Task: estimate the PET-OMat-S (machine-learned potential) result for MgHgS2 (No. 115).
Answer: C44 25.72 GPa, ν_VRH 0.349, aggregate compressional wave velocity VP 3.963 km/s, transverse acoustic velocity vT in polycrystalline form 1.908 km/s and Debye temperature ΘD from the average sound velocity 218.7 K